First-principles data

a collision-limit estimate on PBE0-D3(BJ) predicts that the gas-phase reaction P(tBu)3 → P(tBu)2 + tBu (remark: not checked against measurements) has a log10(k∞,max/s⁻¹) at 200 °C of -0.6, a log10(k∞,max/s⁻¹) at 300 °C of 3.3 and a log10(k∞,max/s⁻¹) at 400 °C of 6.0.
a collision-limit estimate on PBE0-D3(BJ) predicts that the gas-phase reaction ZrCl3(NCO) → ZrCl3 + NCO (remark: not checked against measurements) has a log10(k∞,max/s⁻¹) at 200 °C of -34.9, a log10(k∞,max/s⁻¹) at 300 °C of -25.6 and a log10(k∞,max/s⁻¹) at 400 °C of -19.0.
a collision-limit estimate on CCSD(T)//PBE0-D3(BJ) gives the gas-phase reaction MnCp(CO)2(NH3) → MnCp(CO)(NH3) + CO (remark: not checked against measurements; a ground state's spin is unsure; a large T1 diagnostic) a log10(k∞,max/s⁻¹) at 200 °C of -0.4, a log10(k∞,max/s⁻¹) at 300 °C of 3.1 and a log10(k∞,max/s⁻¹) at 400 °C of 5.5.
a collision-limit estimate on PBE0-D3(BJ) gives the gas-phase reaction BCl3 → BCl2 + Cl (remark: not checked against measurements) a log10(k∞,max/s⁻¹) at 200 °C of -36.4, a log10(k∞,max/s⁻¹) at 300 °C of -27.0 and a log10(k∞,max/s⁻¹) at 400 °C of -20.5.
a collision-limit estimate on CCSD(T)//PBE0-D3(BJ) predicts that the gas-phase reaction As(iPr)3 → As(iPr)2 + iPr (remark: not checked against measurements) has a log10(k∞,max/s⁻¹) at 200 °C of -6.6, a log10(k∞,max/s⁻¹) at 300 °C of -1.9 and a log10(k∞,max/s⁻¹) at 400 °C of 1.4.
a collision-limit estimate on PBE0-D3(BJ) predicts that the gas-phase reaction GeH3(SH) → GeH3 + SH (remark: not checked against measurements) has a log10(k∞,max/s⁻¹) at 200 °C of -18.4, a log10(k∞,max/s⁻¹) at 300 °C of -12.2 and a log10(k∞,max/s⁻¹) at 400 °C of -7.9.
a collision-limit estimate on ωB97M-V//PBE0-D3(BJ) predicts that the gas-phase reaction SbCl2(NMe2) → SbCl2 + NMe2 (remark: not checked against measurements) has a log10(k∞,max/s⁻¹) at 200 °C of -6.3, a log10(k∞,max/s⁻¹) at 300 °C of -1.9 and a log10(k∞,max/s⁻¹) at 400 °C of 1.2.
a collision-limit estimate on CCSD(T)//PBE0-D3(BJ) gives the gas-phase reaction Bi(OMe)3 → Bi(OMe)2 + OMe (remark: not checked against measurements) a log10(k∞,max/s⁻¹) at 200 °C of -11.3, a log10(k∞,max/s⁻¹) at 300 °C of -6.0 and a log10(k∞,max/s⁻¹) at 400 °C of -2.3.
a collision-limit estimate on PBE0-D3(BJ) predicts that the gas-phase reaction Zr(NMe2)3(OPh) → Zr(NMe2)3 + OPh (remark: not checked against measurements) has a log10(k∞,max/s⁻¹) at 200 °C of -26.6, a log10(k∞,max/s⁻¹) at 300 °C of -18.6 and a log10(k∞,max/s⁻¹) at 400 °C of -13.0.
a collision-limit estimate on CCSD(T)//PBE0-D3(BJ) predicts that the gas-phase reaction Mg(iPr)Cl → MgCl + iPr (remark: not checked against measurements) has a log10(k∞,max/s⁻¹) at 200 °C of -5.6, a log10(k∞,max/s⁻¹) at 300 °C of -1.5 and a log10(k∞,max/s⁻¹) at 400 °C of 1.5.
a collision-limit estimate on ωB97M-V//PBE0-D3(BJ) gives the gas-phase reaction PdMe2(tmeda) → PdMe2 + tmeda (tmeda: tetramethylethylenediamine) (remark: not checked against measurements) a log10(k∞,max/s⁻¹) at 200 °C of 0.9, a log10(k∞,max/s⁻¹) at 300 °C of 4.2 and a log10(k∞,max/s⁻¹) at 400 °C of 6.4.
a collision-limit estimate on PBE0-D3(BJ) gives the gas-phase reaction SnCl3(NC4H8) → SnCl3 + NC4H8 (NC4H8: pyrrolidino) (remark: not checked against measurements) a log10(k∞,max/s⁻¹) at 200 °C of -5.1, a log10(k∞,max/s⁻¹) at 300 °C of -0.7 and a log10(k∞,max/s⁻¹) at 400 °C of 2.3.
a collision-limit estimate on r²SCAN-D4//PBE0-D3(BJ) gives the gas-phase reaction TeMe → Te + Me (remark: not checked against measurements; spin-orbit coupling is treated only roughly) a log10(k∞,max/s⁻¹) at 200 °C of -7.8, a log10(k∞,max/s⁻¹) at 300 °C of -3.6 and a log10(k∞,max/s⁻¹) at 400 °C of -0.7.
a collision-limit estimate on PBE0-D3(BJ) predicts that the gas-phase reaction ZnCl(OiPr) → ZnCl + OiPr (remark: not checked against measurements) has a log10(k∞,max/s⁻¹) at 200 °C of -18.1, a log10(k∞,max/s⁻¹) at 300 °C of -11.7 and a log10(k∞,max/s⁻¹) at 400 °C of -7.2.
a collision-limit estimate on ωB97M(2)//PBE0-D3(BJ) predicts that the gas-phase reaction W(CO)5(PF3) → W(CO)4(PF3) + CO (remark: not checked against measurements) has a log10(k∞,max/s⁻¹) at 200 °C of -4.5, a log10(k∞,max/s⁻¹) at 300 °C of -0.6 and a log10(k∞,max/s⁻¹) at 400 °C of 2.0.
a collision-limit estimate on r²SCAN-D4//PBE0-D3(BJ) gives the gas-phase reaction Hf(OMe)4(OMe2) → Hf(OMe)4 + Me2O (remark: not checked against measurements; at the collision or kT/h limit) a log10(k∞,max/s⁻¹) at 300 °C of 13.1.